CH$_{3}$N(CH$_{3}$)CH$_{2}$CH$_{2}$N on the mixed cobalt/silicon-terminated CoSi$_{2}$ (110) surface by rev-vdW-DF2 => net Bader charge on the adsorbate -1.37 e, work function change on adsorption (one adsorbate per 1.21 nm²) -1.05 eV, highest harmonic wavenumber of the adsorbate 3037 cm-1